B3LYP predicts that the $\mathrm{Cl_{Se}}$ defect (site 1 of 5) in Hf$_3$ZrS$_3$Se$_5$ [#1] (substitution level 1/10) has a theoretical widest gap in the density of states around E$_F$ of 0.973 eV and a theoretical energy gap between occupied and unoccupied states of 0.000 eV.
vdW-DF gives Br substituting for Te in Sc3PTe [P21/m] (1 in 6) a density of states N(E) averaged over approximately E$_F$ ± 0.4 eV of 0.839 states/eV per atom.
PET-OMAD-S (machine-learned potential) predicts that BaMg$_2$Sn$_2$ [#129] has a cell volume per atom of 28.5 A^3/atom.
DFT-PBEsol gives Cu$_2$HgSnSe$_2$S$_2$ [#42] a ΔE$_f$ of -0.30 eV per atom.